First-principles data

At the G0W0@r²SCAN level, Cr2O2(TeO3) (P-1) (start: r²SCAN) shows a G0W0 quasiparticle band gap (r2SCAN starting point) of 2.38 eV, a smallest direct QP gap between same-spin bands from single-shot GW on r2SCAN of 2.53 eV, a spin splitting of the conduction band edge (r2SCAN+G0W0) of 0.00 eV and a VBM spin splitting from G0W0 with an r2SCAN starting point of 0.00 eV.
According to r²SCAN+U, hexagonal AlBe3CuO5 (11-22) (P6_3mc, #186) (remark: may be polar) has a specific surface energy of 1.90 J/m2.